Calculated properties

compound	symmetry	case	method	remark	result
In2BN3	No. 156	-	DFT-r2SCAN	-	calculated smallest direct gap 0.512 eV
MoSSe	-	free-standing 2D crystal	HSE03	-	calculated smallest direct gap 2.054 eV
BiSbSTe2	R3m	-	DFT (LDA)	-	formation energy -0.26 eV per atom
TaVN2	No. 156	-	DFT (LDA)	-	formation energy -1.34 eV per atom
In3Ag5O4	No. 12	-	DFT-PBEsol	doubtful: it relaxed to a cell whose proportions differ from the given one's by over 8%	density of states within about 0.4 eV of the Fermi level 0.227 states/eV per atom
SnGe2	P3m1	-	GFN1-xTB (tight binding)	-	volume 26.9 Å³ per atom
RbNaHI	No. 99	uniaxially strained by +1% along [001]	SevenNet-0 (machine-learned potential)	-	energy relative to the unstrained cell 0.202 meV/atom; uniaxial stress, positive in tension 0.179 GPa
HfW	No. 221	-	DFT-PBEsol	-	lattice constant a 3.294 Å; density 16.83 g/cm³; mean distance to the nearest neighbour 2.853 Å; shortest distance from Hf to its first shell of neighbours 2.853 Å; longest distance from Hf to its first shell of neighbours 2.853 Å